Formula & Symmetry & Case & Method & Remark & Result \\
\hline
laurionite-type HPbOI & - & Sb at the Pb position (SbPb), 25% Sb doping & optB88-vdW & doubtful & calculated maximum gap around the Fermi energy 1.178 eV \\
HfZrNb2N4 & C2/m & - & r2SCAN+D3(BJ)+SOC & doubtful: it includes the strain energy of another functional's geometry & enthalpy of formation -1.62 eV atom⁻¹ \\
PtNi$_2$Al$_3$ & No. 47 & - & rev-vdW-DF2 & - & density of electronic states g(E) within roughly 0.4 eV on either side of the Fermi level 0.416 states/eV per atom \\
SrCa$_2$O$_3$ & No. 164 & Y at the Ca position (YCa), substitution level 1/8 & HLE16 & - & calculated maximum gap around the Fermi energy 4.272 eV; calculated gap between the highest occupied and lowest unoccupied levels 0.000 eV \\
In$_2$AlN$_2$P & No. 44 & (010)-oriented surface, 7.5 Å thick film & PBEsol & - & WF 4.12 eV \\
LiCrP2O7 & P21 & As substituting for O (site 1 of 7), 1 in 28 & DSH & doubtful & calculated maximum gap around the Fermi energy 4.040 eV; calculated gap between the highest occupied and lowest unoccupied levels 4.040 eV; cell spin magnetic moment 11 μ_B; highest spin moment of any atom 3.133 μ_B \\
Hf3RhCu2 & - & (110) film, about 9 Å thick ({110} on the underlying cubic axes) & HSE06 & - & density of electronic states g(E) within roughly 0.2 eV on either side of the Fermi level 0.659 states/eV per atom \\
SnGeSTe & Pm & sheet, 2 layers & r²SCAN & - & electron band mass 0.19 m0 \\
HfMnIrRh & No. 216 & - & MACE-MPA-0 (machine-learned potential) & - & lowest zone-centre optic mode frequency (negative when imaginary) 141.1 cm^-1 \\
CaCuO$_2$ & No. 123 & Cd at the Cu position (CdCu), substitution level 1/8 & PET-OMAD-S (machine-learned potential) & - & energy of substitution 0.46 eV \\
SrPb$_2$Te$_3$ & No. 164 & (11$\bar{2}$0)-oriented surface, 6.9 Å thick film & SevenNet-l3i5 (machine-learned potential) & - & surface energy per unit area 0.46 J/m2 \\
Sr$_2$Ni$_3$ & No. 71 & (100)-oriented surface, 6.3 Å thick film & PET-OMat-S (machine-learned potential) & - & surface energy per unit area 0.76 J/m2 \\